Simulation summary

Crystal  Space group  Functional  Result
hafnium monofluoride (HfF)  R-3m, No. 166  r2SCAN+rVV10  volume 15.7 Å³ per atom
CmAu<sub>2</sub>Ge<sub>2</sub>  P2<sub>1</sub>/m, No. 11  DFT (r2SCAN)  computed band gap 0.00 eV
BaMnF<sub>6</sub>  R-3m, No. 166  DFT (PBE)  magnetic moment 0.00 μB per atom
SrCa2Ti3N6  C2/m  DFT (r2SCAN)  formation energy -1.50 eV per atom